DFT results

r2SCAN+rVV10 run on one CO2 molecule on free-standing monolayer h-BN with a triangular 16-atom hole (ten B and six N) whose 12 rim atoms are replaced by O, the relaxed defect's two sides differ, and one is called the upper, in its physisorption well on the way in from above finished: longest C-O bond length in the molecule = 1.168 Å, maximum atomic displacement Δr_max within the membrane = 0.04 Å, net magnetic moment = 0.00 μ_B
HSE06 run on HfO2/SiO2 on Si0.5Ge0.5(001) strained to Si, Hf atom (bonded to 5 O at 1.89 to 2.20 Å; 2.8 Å into the amorphous HfO2 from the SiO2/HfO2 interface nearest the channel's lower face) in a stack (remark: one small model of the interface; the alloy is an ordered stand-in) finished: IAO atomic charge of hafnium in the electronic ground state = 1.59 e
harmonic transition-state theory on rev-vdW-DF2 run on reaction Ru(acac)2(CO)2* + O* → Ru(CH3C(O)CHC(CH2)O)(acac)(CO)2* + OH* on Ru(10-15) precovered with 5.9 O per nm², 1.69 nm² cell, acac: acetylacetonate (remark: this method missed its lab check on clean surfaces' barriers; the layer rearranges into a higher form than its reference, and a lower one may exist; the search may have missed a lower arrangement of the layer; may be too fast, as any rise to the separated fragments isn't counted) finished: lg(k_f/s⁻¹) at 200 °C, site-normalised, unit coverages = -1.9, lg(k_f/s⁻¹) at 300 °C, site-normalised, unit coverages = 0.7, lg(k_f/s⁻¹) at 400 °C, site-normalised, unit coverages = 2.5
PBEsol on HSE06 geometries run on magnesium oxide (MgO) [#225], (Al_Mg + H_i) complex, charge +1, spin 1/2, about Cs symmetry, nucleus: O with 1 H at 1.97 Å and 6 Mg at 2.06 to 2.18 Å, 1.97 Å from the atom with the most spin (remark: this charge is never the stable one) finished: a_iso(¹⁷O) = -64.3 MHz, anisotropic ¹⁷O hyperfine coupling constant b (A∥ = a + 2b) = -16.1 MHz, ¹⁷O quadrupole coupling constant = -0.43 MHz, spin density integrated over the atom's Voronoi cell = 0.100 electrons
r2SCAN ΔSCF on r2SCAN+rVV10 geometries run on bare (111)-oriented silver surface, surface Ag atom (bonded to 9 Ag, and to Al of the adsorbate; level with the adsorbate-free surface's top heavy atom; one of 3 alike) beside the adsorbed product of the step AlMe3 → AlMe2* + Me*, 0.87 nm⁻² coverage (remark: its lab check passed, but had no case like this; the product may have lower forms) finished: Ag 3d5/2 binding energy (referenced to the Fermi level, calibrated to one measured line) = 368.35 eV, Ag 3d5/2 relative binding energy (substrate line set to zero) = 0.03 eV, initial-state contribution to the Ag 3d5/2 core-level shift relative to the substrate peak = 0.02 eV, final-state (screening) contribution to the Ag 3d5/2 binding energy shift from the substrate line = 0.01 eV
TASK run on V_C near the polar-face nitrided SiO2–4H-SiC interface, 3.8 Å into the 4H-SiC from interface 1, the Si face, (0001), of 4H-SiC against nitrided SiO2, at a site bonded to 4 Si (remark: one site in one model; a metastable level in HSE06; the same calculation in HSE06 missed its lab check) finished: thermodynamic transition level ε(0/-1) relative to the 4H-SiC valence band maximum = 2.35 eV, thermodynamic transition level ε(-1/-2) relative to the 4H-SiC valence band maximum = 2.02 eV
r2SCAN run on C-type Y2O3, point defect Bi_Y, lowest-energy configuration for each charge state (remark: not checked against measurements) finished: (2+/0) CTL above the VBM = 1.09 eV, pressure coefficient of the (+2/0) transition level relative to the valence band maximum = 22 meV/GPa, pressure coefficient of the (+2/0) transition level relative to the conduction band, as depth below the CBM = 5 meV/GPa
RPBE run on Ar at the Cu(111)/TiN(111) coincidence interface with N-terminated TiN, one solute atom per 0.66 nm², with TiN strained -2.4% and -2.4% to fit a 4:3 surface-cell match at 30° rotation (remark: not checked against measurements; an idealized interface, with no sites tried inside the TiN) finished: solute segregation energy to the lowest-energy site from a substitutional site in bulk Cu (negative if bound) = -0.90 eV